4H-SiC, fluorine at the carbon position complexed with nitrogen at the carbon position, 4H polytype, charge -1, spin 1/2, on the hexagonal site of C and the quasi-cubic site of C, about C1 symmetry, nucleus: C with 4 Si at 1.88 to 1.93 Å, 1.93 Å from the atom with the most spin
functional: HSE06
¹³C Fermi contact term a: 25.7 MHz
dipolar part of the ¹³C hyperfine interaction, (A∥ − A_iso)/2: 2.86 MHz
atomic spin population (Voronoi partitioning): 0.040 electrons
net s-electron spin within the atom's projector augmented-wave sphere: 0.004 electrons
l = 1 component of the spin population in the atom's PAW sphere: 0.012 electrons

diamond (C), divacancy, charge 0, spin 1, about C2 symmetry, nucleus: C with 4 C at 1.54 to 1.55 Å, 2.43 Å from the atom with the most spin, mean of 2 alike
functional: PBEsol on HSE06 geometries
remark: the ground state is unsure; may be spin-contaminated
¹³C Fermi contact term a: 8.56 MHz
dipolar part of the ¹³C hyperfine interaction, (A∥ − A_iso)/2: 1.20 MHz
atomic spin population (Voronoi partitioning): 0.019 electrons